When a neutral Ni-on-Ge antisite defect (6-fold site) in Y$_{3}$Ni$_{7}$Ge$_{4}$ (#12) (28-atom cell) is calculated with DFT (r2SCAN), the mean radial shift ⟨Δr⟩ of the defect's first neighbours (negative if inward) is 0.006 angstrom and the greatest distance moved by any host atom is 0.161 angstrom.
When a neutral Cs vacancy in CsTlBr$_{2}$ (#166) (28-atom cell) is calculated with DFT (r2SCAN), the mean radial shift ⟨Δr⟩ of the defect's first neighbours (negative if inward) is 0.252 angstrom and the greatest distance moved by any host atom is 0.257 angstrom.
When a neutral S vacancy (site 4 of 4) in CdZn$_{7}$S$_{6}$Te$_{2}$ (#8) (32-atom cell) is calculated with DFT (r2SCAN), the mean radial shift ⟨Δr⟩ of the defect's first neighbours (negative if inward) is 0.019 angstrom and the greatest distance moved by any host atom is 0.682 angstrom.
When a neutral Al-on-Pd antisite defect in Mg$_{3}$Pd$_{4}$Al (#139) (32-atom cell) is calculated with DFT (r2SCAN) (remark: doubtful: a label or description may not fit the structure that was computed), the mean radial shift ⟨Δr⟩ of the defect's first neighbours (negative if inward) is 0.035 angstrom.
We ran r2SCAN+rVV10 on a neutral Se-on-Te antisite (site 1 of 4) in Mo2VSe2Te4 (P3m1) (36-atom cell) and found that its mean radial shift ⟨Δr⟩ of the defect's first neighbours (negative if inward) is -0.052 angstrom and its greatest distance moved by any host atom is 0.052 angstrom.
When a neutral Sn-on-Ge antisite defect in Sr$_{2}$SnGe$_{2}$ (#127) (30-atom cell) is calculated with DFT (r2SCAN) (remark: doubtful: the cell's symmetry or starting geometry may have kept it from a lower structure), the mean radial shift ⟨Δr⟩ of the defect's first neighbours (negative if inward) is 0.101 angstrom and the greatest distance moved by any host atom is 0.101 angstrom.
We ran DFT (r2SCAN) on a neutral Pt vacancy (5-fold site) in Y$_{2}$MnPt$_{3}$Al$_{4}$ (#115) (30-atom cell) and found that its mean radial shift ⟨Δr⟩ of the defect's first neighbours (negative if inward) is -0.053 angstrom and its greatest distance moved by any host atom is 0.099 angstrom.
When a neutral Ag-on-Al antisite defect in Ca$_{5}$Ag$_{2}$Al (#69) (32-atom cell) is calculated with DFT (r2SCAN), the mean radial shift ⟨Δr⟩ of the defect's first neighbours (negative if inward) is 0.001 angstrom and the greatest distance moved by any host atom is 0.093 angstrom.